PBEsol gives the band of the antisymmetric Si-Cl stretch of Cl bonded to Si (one mode per cell) at the reacting site after the step SiCl2(g) → SiCl2* (at the two atoms of one dimer (bare Ge and bare Ge)) on Si(001)-(2×1) surface terminated with hydrogen except at the reaction site (computational cell 2.4 nm² in area) (remark: not checked against measurements; the product may have lower forms; rough, from few k-points) a total in-plane IR intensity per cell (both components added) of 97 km/mol.